DFT results

clean Σ9 (221)[1-10] symmetric tilt boundary of fcc Al, loading along the GB normal at 0 K, no Poisson relaxation, 80-site bicrystal cell, narrowest dimension 5.6 Å, GB separation 14 Å, cutoff 450 eV, strain from clean bicrystal length L0, σ > 0 in tension by DFT-PBEsol → axial stress at an applied strain of 0% 0.6 GPa, axial stress at an applied strain of 3% 3.4 GPa, axial stress at an applied strain of 6% 5.3 GPa, axial stress at an applied strain of 9% 7.0 GPa, axial stress at an applied strain of 12% 7.4 GPa, axial stress at an applied strain of 15% 8.0 GPa
the (30-31)[1-210] symmetric tilt grain boundary in hcp Ru, pulled along its normal at 0 K with the lateral lattice held, 60-site bicrystal 2.7 Å across at its narrowest with boundaries 12 Å apart, 450 eV cutoff, strain counted from the clean bicrystal's length, tension positive by DFT (r2SCAN) (remark: a lower structure of the boundary may exist; the cell's two boundaries interact; not fully relaxed) → axial stress at an applied strain of 15% 19.5 GPa